Calculated properties

crystal  system  functional  remark  result
In at the (10-13)[1-210] symmetric tilt grain boundary in hcp Ru  substituting on the most open Ru site, one solute atom per 0.67 nm²  r²SCAN  this method missed its lab check  solute binding energy relative to a substitutional site in bulk Ru, negative if bound -0.90 eV
Mo at the coincidence-site interface formed by Ru(0001) and WC-structure TaN(0001) with N termination  areal solute density 1/1.01 nm⁻², commensurate 16:13 surface cells, θ = 13.9°, ε(TaN) = 2.2%, 2.2%  RPBE  not checked against measurements; an idealized interface, with no sites tried inside the TaN  impurity segregation energy from substitutional solution in bulk ruthenium, energetically most favourable site (negative if bound) -0.77 eV